{"compound": "hydroxylated α-cristobalite SiO2(101) (single silanols, 4.9 OH/nm²)", "system": "band of the O-H stretch of OH bonded to Si (one mode per cell) at the reacting site before the step O-SiMe3* + InMe3 → O-InMe2* + SiMe4 (earlier: SiMe3(NMe2) binds at O-H and loses NMe2 as HNMe2), lateral cell size 1.6 nm²", "method": "rev-vdW-DF2", "mean length of the stretching bonds [Å]": 0.974}